formula & space group & case & functional & remark & result \\
\hline
monoclinic HfO$_2$ & - & point defect $\mathrm{Mn_{Hf}}$, charge -2, 5 unpaired electrons, no free-carrier scattering, 1e20 defects/cm³ & r²SCAN + T-matrix and Boltzmann transport & this method missed its lab check on dopants that give free carriers; the defect's scattering is probably a little low; leaves out scattering by the defect's spin or reorientation; the host's anharmonic force constants fit less well than usual & average phonon-defect relaxation rate 1/τ at 1.5 THz, force-constant change only 3.8 ns⁻¹; average phonon-defect relaxation rate 1/τ at 2 THz, force-constant change only 21 ns⁻¹; average phonon-defect relaxation rate 1/τ at 3 THz, force-constant change only 80 ns⁻¹; average phonon-defect relaxation rate 1/τ at 4 THz, force-constant change only 61 ns⁻¹; average phonon-defect relaxation rate 1/τ at 6 THz, force-constant change only 82 ns⁻¹; average phonon-defect relaxation rate 1/τ at 8 THz, force-constant change only 87 ns⁻¹ \\
wurtzite ZnO & P63mc & Cr on Zn's site, charge +2, 2 unpaired electrons, no free-carrier scattering, 1e20 defects/cm³ & PBEsol (partly with r²SCAN force constants) + T-matrix and Boltzmann transport & the same calculation in r2SCAN missed its lab check on dopants that give free carriers; the defect's scattering is probably a little low; leaves out scattering by the defect's spin or reorientation; the longest shear waves are probably too slow & average phonon-defect relaxation rate 1/τ at 0.5 THz, force-constant change only 0.019 ns⁻¹; average phonon-defect relaxation rate 1/τ at 1 THz, force-constant change only 0.26 ns⁻¹ \\
GaInZnO$_4$ & #160 & point defect $\mathrm{Al_{Zn}}$, ordered model, charge +1, no free-carrier scattering, 1e20 defects/cm³ & PBEsol (partly with r²SCAN force constants) + T-matrix and Boltzmann transport & the same calculation in r2SCAN missed its lab check on dopants that give free carriers; the defect's scattering is probably a little low; the real, disordered material conducts heat much less well & average phonon-defect relaxation rate 1/τ at 0.5 THz, force-constant change only 0.0094 ns⁻¹; average phonon-defect relaxation rate 1/τ at 1 THz, force-constant change only 0.17 ns⁻¹; average phonon-defect relaxation rate 1/τ at 1.5 THz, force-constant change only 1.3 ns⁻¹ \\
wurtzite AlN & #186 & point defect $\mathrm{Ni_{Al}}$, charge -1, 2 unpaired electrons, no free-carrier scattering, 1e20 defects/cm³ & r²SCAN + T-matrix and Boltzmann transport & this method missed its lab check on dopants that give free carriers; the defect's scattering is probably a little low; leaves out scattering by the defect's spin or reorientation & average phonon-defect relaxation rate 1/τ at 2 THz, force-constant change only 1.8 ns⁻¹; average phonon-defect relaxation rate 1/τ at 3 THz, force-constant change only 14 ns⁻¹; average phonon-defect relaxation rate 1/τ at 4 THz, force-constant change only 86 ns⁻¹; average phonon-defect relaxation rate 1/τ at 6 THz, force-constant change only 100 ns⁻¹; average phonon-defect relaxation rate 1/τ at 8 THz, force-constant change only 89 ns⁻¹; average phonon-defect relaxation rate 1/τ at 12 THz, force-constant change only 70 ns⁻¹ \\
β-Si3N4 & P63/m & As on Si's site, charge -3, As relaxed off the site, like an interstitial beside a vacancy, no free-carrier scattering, 1e20 defects/cm³ & PBEsol (partly with r²SCAN force constants) + T-matrix and Boltzmann transport & the same calculation in r2SCAN missed its lab check on dopants that give free carriers; the defect's scattering is probably a little low; this method makes the pure crystal's conductivity far too high & average phonon-defect relaxation rate 1/τ at 2 THz, force-constant change only 2.2 ns⁻¹; average phonon-defect relaxation rate 1/τ at 3 THz, force-constant change only 32 ns⁻¹; average phonon-defect relaxation rate 1/τ at 4 THz, force-constant change only 160 ns⁻¹; average phonon-defect relaxation rate 1/τ at 6 THz, force-constant change only 220 ns⁻¹; average phonon-defect relaxation rate 1/τ at 8 THz, force-constant change only 240 ns⁻¹; average phonon-defect relaxation rate 1/τ at 12 THz, force-constant change only 200 ns⁻¹ \\
4H-SiC & P63mc & interstitial F, 4H polytype, charge +1, no free-carrier scattering, 1e20 defects/cm³ & PBEsol (partly with r²SCAN force constants) + T-matrix and Boltzmann transport & the same calculation in r2SCAN missed its lab check on dopants that give free carriers; the defect's scattering is probably a little low; rough, as an atom is too loosely held to be harmonic & average phonon-defect relaxation rate 1/τ at 2 THz, force-constant change only 0.050 ns⁻¹; average phonon-defect relaxation rate 1/τ at 3 THz, force-constant change only 0.42 ns⁻¹; average phonon-defect relaxation rate 1/τ at 4 THz, force-constant change only 4.2 ns⁻¹; average phonon-defect relaxation rate 1/τ at 6 THz, force-constant change only 67 ns⁻¹; average phonon-defect relaxation rate 1/τ at 8 THz, force-constant change only 91 ns⁻¹; average phonon-defect relaxation rate 1/τ at 12 THz, force-constant change only 58 ns⁻¹ \\
wurtzite InN & - & point defect $\mathrm{Ta_{In}}$, charge +2, no free-carrier scattering, 1e20 defects/cm³ & HSE06 (partly with r²SCAN force constants) + T-matrix and Boltzmann transport & the same calculation in r2SCAN missed its lab check on dopants that give free carriers; the defect's scattering is probably a little low; from a small supercell, whose images affect the defect strongly & average phonon-defect relaxation rate 1/τ at 0.5 THz, force-constant change only 0.0061 ns⁻¹; average phonon-defect relaxation rate 1/τ at 1 THz, force-constant change only 0.11 ns⁻¹; average phonon-defect relaxation rate 1/τ at 1.5 THz, force-constant change only 0.73 ns⁻¹; average phonon-defect relaxation rate 1/τ at 2 THz, force-constant change only 2.9 ns⁻¹; average phonon-defect relaxation rate 1/τ at 3 THz, force-constant change only 26 ns⁻¹; average phonon-defect relaxation rate 1/τ at 4 THz, force-constant change only 46 ns⁻¹ \\
α-Ga$_2$O$_3$ & - & point defect $\mathrm{La_{Ga}}$, neutral, La relaxed off the site, 1e20 defects/cm³ & r²SCAN + T-matrix and Boltzmann transport & this method missed its lab check; the change in the bonds probably reaches beyond the atoms calculated & average phonon-defect relaxation rate 1/τ at 1.5 THz, force-constant change only 1.0 ns⁻¹; average phonon-defect relaxation rate 1/τ at 2 THz, force-constant change only 3.8 ns⁻¹; average phonon-defect relaxation rate 1/τ at 3 THz, force-constant change only 46 ns⁻¹; average phonon-defect relaxation rate 1/τ at 4 THz, force-constant change only 100 ns⁻¹; average phonon-defect relaxation rate 1/τ at 6 THz, force-constant change only 70 ns⁻¹; average phonon-defect relaxation rate 1/τ at 8 THz, force-constant change only 140 ns⁻¹ \\
zinc-blende GaAs & F-43m & interstitial Cr, charge +1, 5 unpaired electrons, no free-carrier scattering, 1e20 defects/cm³ & HSE06 (partly with r²SCAN force constants) + T-matrix and Boltzmann transport & the same calculation in r2SCAN missed its lab check on dopants that give free carriers; the defect's scattering is probably a little low; leaves out scattering by the defect's spin or reorientation & average phonon-defect relaxation rate 1/τ at 0.5 THz, force-constant change only 0.013 ns⁻¹; average phonon-defect relaxation rate 1/τ at 1 THz, force-constant change only 0.26 ns⁻¹; average phonon-defect relaxation rate 1/τ at 1.5 THz, force-constant change only 2.2 ns⁻¹; average phonon-defect relaxation rate 1/τ at 2 THz, force-constant change only 26 ns⁻¹; average phonon-defect relaxation rate 1/τ at 3 THz, force-constant change only 27 ns⁻¹; average phonon-defect relaxation rate 1/τ at 4 THz, force-constant change only 19 ns⁻¹ \\